Calculated properties

Calculations on FeCo₅ (C2/m, #12) with r2SCAN + SOC yield an orbital moments (spins along [1 0 0.79], Fe) of 0.056 μB and an orbital moments (spins along b, Fe) of 0.058 μB.
Calculations on FePd₅Ga₂ (Pbam, #55) with r2SCAN + SOC yield an orbital moments (spins along c, Fe) of 0.042 μB and an orbital moments (spins along b, Fe) of 0.059 μB.
Calculations on TiCoRhCu (Pmmm, #47) with r2SCAN + SOC yield an orbital moments (spins along b, Ti) of -0.012 μB.
With r2SCAN + SOC, we obtain for HfMn3Pt12 (P4/mmm) an orbital moments (spins along c, Hf) of 0.005 μB and an orbital moments (spins along a, Hf) of 0.008 μB.
Calculations on Fe2Bi3 (R-3c) with r2SCAN + SOC yield an orbital moments (spins along c, Bi) of 0.006 μB and an orbital moments (spins along a, Bi) of 0.009 μB.
Calculations on FePt₃Al (C2/c, #15) with r2SCAN + SOC yield an orbital moments (spins along b, Fe) of 0.061 μB, an orbital moments (spins along b, Al) of -0.003 μB, an orbital moments (spins along [1 0 0.79], Fe) of 0.064 μB and an orbital moments (spins along [1 0 0.79], Al) of -0.003 μB.
With r2SCAN + SOC, we obtain for MnAlCl₅ (C2/c, #15) an orbital moments (spins along b, Mn) of 0.005 μB and an orbital moments (spins along [1 0 0.44], Mn) of 0.005 μB.
With r2SCAN + SOC, we obtain for VFePt3 (C2/c) an orbital moments (spins along b, Fe) of 0.071 μB, an orbital moments (spins along [1 0 0.79], V) of -0.031 μB and an orbital moments (spins along [1 0 0.79], Fe) of 0.067 μB.
With r2SCAN + SOC, we obtain for TiV₆Cr₂ (C2/m, #12) an orbital moments (spins along [0.60 0 1], Ti) of -0.004 μB and an orbital moments (spins along [0.60 0 1], Cr) of -0.004 μB.
Calculations on MnGa₂WO₈ (Cmmm, #65) with r2SCAN + SOC yield an orbital moments (spins along [130], Mn) of -0.016 μB and an orbital moments (spins along [1 −0.30 0], Mn) of -0.025 μB.
With r2SCAN + SOC, we obtain for MnCoZn (I4mm) an orbital moments (spins along c, Mn) of 0.013 μB, an orbital moments (spins along c, Zn) of -0.002 μB, an orbital moments (spins along a, Mn) of 0.013 μB and an orbital moments (spins along a, Zn) of -0.002 μB.
Calculations on FeNi14Sb (P4/mmm) with r2SCAN + SOC yield an orbital moments (spins along c, Fe) of 0.057 μB and an orbital moments (spins along a, Fe) of 0.057 μB.
With r2SCAN + SOC, we obtain for Mn2FeAuN (P4/mmm) an orbital moments (spins along c, Mn) of 0.010 μB, an orbital moments (spins along c, Fe) of 0.037 μB, an orbital moments (spins along c, Au) of 0.066 μB, an orbital moments (spins along a, Mn) of 0.019 μB and an orbital moments (spins along a, Fe) of 0.057 μB.
Calculations on Hf2Mn3Si (C2/m) with r2SCAN + SOC yield an orbital moments (spins along [0.47 0 1], Hf) of -0.034 μB and an orbital moments (spins along b, Hf) of -0.035 μB.
Calculations on Mn₃CrSe₈ (R-3m, #166) with r2SCAN + SOC yield an orbital moments (spins along c, Mn) of 0.028 μB, an orbital moments (spins along c, Cr) of -0.008 μB, an orbital moments (spins along a, Mn) of 0.028 μB and an orbital moments (spins along a, Cr) of -0.008 μB.
With r2SCAN + SOC, we obtain for NiMnPdS₄ (Imma, #74) an orbital moments (spins along c, Ni) of 0.030 μB, an orbital moments (spins along c, Mn) of 0.007 μB, an orbital moments (spins along c, Pd) of 0.002 μB, an orbital moments (spins along a, Ni) of 0.021 μB and an orbital moments (spins along a, Mn) of 0.005 μB.
With r2SCAN + SOC, we obtain for Mn₄Co₃ (R-3, #148) an orbital moments (spins along c, Co) of 0.038 μB and an orbital moments (spins along a, Co) of 0.037 μB.
Calculations on MnGe₂O₆ (P4₂/mnm, #136) with r2SCAN + SOC yield an orbital moments (spins along c, Mn) of -0.014 μB and an orbital moments (spins along a, Mn) of -0.015 μB.
With r2SCAN + SOC, we obtain for Mn₂Pd₄AlSn (R-3m, #166) an orbital moments (spins along c, Mn) of 0.012 μB, an orbital moments (spins along c, Al) of 0.001 μB, an orbital moments (spins along a, Mn) of 0.014 μB and an orbital moments (spins along a, Al) of 0.002 μB.
Calculations on RuRhPt₄ (P4/mmm, #123) with r2SCAN + SOC yield an orbital moments (spins along c, Rh) of 0.047 μB and an orbital moments (spins along a, Rh) of 0.042 μB.
Calculations on CuMnIrS4 (Imma) with r2SCAN + SOC yield an orbital moments (spins along a, Mn) of -0.005 μB, an orbital moments (spins along b, Mn) of -0.003 μB and an orbital moments (spins along b, Ir) of 0.017 μB.
With r2SCAN + SOC, we obtain for NiRh₂Pt (P4mm, #99) an orbital moments (spins along c, Pt) of 0.053 μB, an orbital moments (spins along a, Ni) of 0.036 μB and an orbital moments (spins along a, Pt) of 0.061 μB.
With r2SCAN + SOC, we obtain for BaLa2MnS5 (I4/mcm) an orbital moments (spins along c, Mn) of 0.006 μB and an orbital moments (spins along a, Mn) of 0.007 μB.
Calculations on Mn₂CoAl₃ (P4/mmm, #123) with r2SCAN + SOC yield an orbital moments (spins along c, Mn) of 0.018 μB, an orbital moments (spins along c, Co) of 0.010 μB, an orbital moments (spins along a, Mn) of 0.012 μB and an orbital moments (spins along a, Co) of 0.016 μB.
Calculations on FePd₃Pt₂ (Cmmm, #65) with r2SCAN + SOC yield an orbital moments (spins along c, Fe) of 0.063 μB, an orbital moments (spins along c, Pt) of 0.095 μB, an orbital moments (spins along a, Fe) of 0.088 μB and an orbital moments (spins along a, Pt) of 0.107 μB.
With r2SCAN + SOC, we obtain for chromous bromide (CrBr₂) (C2/m, #12) an orbital moments (spins along [1 0.13 −0.87], Br) of 0.002 μB, an orbital moments (spins along [−0.41 1 −0.54], Cr) of 0.005 μB and an orbital moments (spins along [−0.41 1 −0.54], Br) of 0.000 μB.
Calculations on LiAg3Mn2O6 (C2/m) with r2SCAN + SOC yield an orbital moments (spins along a, Mn) of -0.014 μB and an orbital moments (spins along b, Mn) of -0.014 μB.
Calculations on Ca₃Fe₂N₄ (Imm2, #44) with r2SCAN + SOC yield an orbital moments (spins along c, Fe) of 0.027 μB and an orbital moments (spins along b, Fe) of 0.036 μB.
With r2SCAN + SOC, we obtain for Sc3Hf3FeAs2 (P-62m) an orbital moments (spins along c, Fe) of -0.001 μB, an orbital moments (spins along a, Sc) of -0.006 μB and an orbital moments (spins along a, Fe) of 0.030 μB.
Calculations on Ti₂Fe₃Si (P6₃/mmc, #194) with r2SCAN + SOC yield an orbital moments (spins along c, Ti) of -0.014 μB, an orbital moments (spins along c, Fe) of 0.042 μB, an orbital moments (spins along c, Si) of 0.000 μB, an orbital moments (spins along a, Ti) of -0.022 μB, an orbital moments (spins along a, Fe) of 0.044 μB and an orbital moments (spins along a, Si) of -0.002 μB.
With r2SCAN + SOC, we obtain for TiV₂Te₆ (C2/m, #12) an orbital moments (spins along b, Ti) of 0.011 μB, an orbital moments (spins along [1 0 0.07], Ti) of 0.012 μB and an orbital moments (spins along [1 0 0.07], V) of -0.017 μB.
Calculations on WFe₃ (P4/mmm, #123) with r2SCAN + SOC yield an orbital moments (spins along c, W) of 0.037 μB and an orbital moments (spins along a, W) of 0.052 μB.